Hf5Ge3 (P63/mcm), Ag substituting for Hf (8-fold site), 1 in 20
functional: r²SCAN
substitutional energy: 2.02 eV

Ag4 Al1 In3 Sr2 (P-4m2, #115), neutral silver interstitial (Ag_i), 30-atom cell
functional: PBEsol
D(E) averaged from about 0.4 eV below to about 0.4 eV above E_F: 0.467 states/eV per atom

Hf2 Ir1 Pd1 (Cmcm, #63), (001) surface plane, 8.6 Å film
functional: r²SCAN
D(E) averaged from about 0.2 eV below to about 0.2 eV above E_F: 0.642 states/eV per atom

TiNi2Si2 (I4/mmm), neutral Ti-on-Si antisite, 25-atom cell, from the pure elements
functional: BEEF-vdW
remark: doubtful: it includes the strain energy of another functional's geometry
defect formation enthalpy ΔH_f: 2.35 eV

Au3 Ga1 Sr2 (Pmm2, #25), neutral gold on the gallium site (Au_Ga), 24-atom cell, from the pure elements
functional: PET-OMAD-S (machine-learned potential)
defect formation enthalpy ΔH_f: -0.02 eV

K1 Li1 Te2 Zn1 (C2/m, #12), (100) surface plane, 18.0 Å film
functional: r²SCAN
specific surface energy: 0.33 J m-2

In1 Ni5 P1 (P4/mmm, #123), silver incorporated on the nickel sublattice (Ag_Ni) (12-fold site), 1 in 20
functional: PBEsol+DMFT
largest paramagnetic-state d-shell local moment at long times: 0.056 μB
largest equal-time local magnetic moment of any d shell: 0.987 μB

Mg3CuAl3Ge2 (P31m), neutral Mg interstitial, 27-atom cell, from the pure elements
functional: PET-MAD-S 1.6 (machine-learned potential)
remark: doubtful: a label or description may not fit the structure that was computed
defect formation enthalpy ΔH_f: 2.50 eV

C3 N4 Zr7 (Cm, #8)
functional: WC
D(E) averaged from about 0.4 eV below to about 0.4 eV above E_F: 0.242 states/eV per atom

Ag1 Al5 Ti4 (P4/mmm, #123)
functional: PBEsol
atomic volume: 15.8 Å^3/atom

Au2 Ti1 (I4/mmm, #139), yttrium incorporated on the titanium sublattice (Y_Ti), 1 in 9
functional: r²SCAN
substitutional energy: -0.81 eV

MgYHgTl (F-43m)
functional: SevenNet-0 (machine-learned potential)
E_f: -0.37 eV per atom

Ge4 Ir5 Sr2 (Fmmm, #69), neutral vacancy on the iridium sublattice (V_Ir) (site 2 of 3), 33-atom cell, from the pure elements
functional: PBEsol
defect formation enthalpy ΔH_f: 1.02 eV

Cu5 Rh1 (Cmmm, #65)
functional: PBEsol
lowest optical phonon frequency at Γ (imaginary shown as negative): 145.4 cm^-1

Ca2 F8 Rh1 (C2/m, #12), (001) surface plane, 12.7 Å film
functional: r²SCAN
largest atomic spin magnetic moment: 0.639 μB

Ba1 O2 Sr1 (P-6m2, #187)
functional: r²SCAN
unit cell dimension a: 3.667 Å
unit-cell parameter c: 6.433 Å

alpha′-Ag3In (Pm-3m, #221), platinum incorporated on the indium sublattice (Pt_In), 1 in 8
functional: SG4
remark: doubtful
substitutional energy: 0.22 eV

Ba2 Cu1 O6 Te1 (I4/mmm, #139), niobium incorporated on the tellurium sublattice (Nb_Te), 1 in 4
functional: PBEsol+DMFT
largest paramagnetic-state d-shell local moment at long times: 0.838 μB
largest equal-time local magnetic moment of any d shell: 1.012 μB

N1 V2 Zn1 (R-3m, #166), (11-20) surface plane, 8.6 Å film
functional: PET-OMat-S (machine-learned potential)
specific surface energy: 2.09 J m-2

Er1 O2 Rb1 (R-3m, #166), (11-20) surface plane, 3.4 Å film
functional: r2SCAN+SOC
remark: doubtful: the cells may be in different spin or electronic states, so their differences needn't come from the stated change
maximum on-site orbital magnetic moment (absolute value): 0.952 μB

Al2SnI2Br4 (P1)
functional: HSE06+D3
average Br nearest-neighbor distance: 2.349 Å

As1 Ba2 H2 Mg2 P1 (P31m, #157)
functional: r²SCAN
hole eff. mass (directional harmonic avg.): 0.626 m_e
enthalpy of mixing ΔH_mix from the P3m1 end members BaMgAsH and BaMgPH: 0.408 meV/atom

Mo1 Re1 S4 (Cm, #8), two-dimensional crystal, 2 layers
functional: rVV10
remark: doubtful
valence band maximum below the vacuum level: 4.84 eV

Ca1 Cl2 S1 Sr1 (P2/m, #10)
functional: vdW-DF2
atomic volume: 29.0 Å^3/atom

Ca1 K2 O4 Sn1 (P2/m, #10), neutral vacancy on the tin sublattice (V_Sn), 32-atom cell, from the pure elements
functional: r2SCAN+D3(BJ)
defect formation enthalpy ΔH_f: 10.71 eV

Pd1 Ti5 (Cmmm, #65), (100) surface plane, 6.6 Å film
functional: PET-OMAD-S (machine-learned potential)
specific surface energy: 1.84 J m-2

Ba1 S2 Tl2 (R-3m, #166), cadmium incorporated on the thallium sublattice (Cd_Tl), 1 in 14
functional: B1WC
theoretical electronic gap between occupied and empty levels: 0.839 eV
total magnetization of the cell: 1 μB
largest atomic spin magnetic moment: 0.131 μB

C1 Hf2 S1 (R3m, #160)
functional: HSEsol
D(E) averaged from about 0.4 eV below to about 0.4 eV above E_F: 0.114 states/eV per atom

C1 S2 Se3 Y6 (C2/m, #12), (010) surface plane, 17.4 Å film
functional: r²SCAN
specific surface energy: 1.00 J m-2

Zr4Ag3 (I4/mmm), (100) surface, 6.7 Å film
functional: r²SCAN
average nearest-neighbour interatomic distance: 2.915 Å
z_max − z_min of the slab's atomic positions: 5.391 Å
minimum interatomic distance: 2.871 Å

La2MnZnN (P4/mmm), neutral La vacancy, 30-atom cell, from the pure elements
functional: AM05
remark: doubtful: it includes the strain energy of another functional's geometry
defect formation enthalpy ΔH_f: 3.81 eV

As1 S2 (P21, #4)
functional: r2SCAN-L
remark: doubtful: it includes the strain energy of another functional's geometry
E_f: -0.14 eV per atom